First-principles data

Task: estimate the hybrid DFT (HSE06) result for a pair made of Si on the Hf site and an O vacancy in HfO2 in Pca21, #29 (charge +1, spin 1/2, on the O site with 4 Hf at a mean 2.18 Å, about C1 symmetry, nucleus: Hf with 6 O at 2.03 to 2.23 Å, 3.48 Å from the atom with the most spin) (remark: hardly checked against measurements for such a metal; the electron may be partly the host's own; the orbital term is left out, and may be large; the isotropic part lacks core polarization).
Answer: isotropic hyperfine coupling constant of ¹⁷⁷Hf 105 MHz and ¹⁷⁷Hf anisotropic hyperfine parameter b (A∥ = a + 2b) 11.4 MHz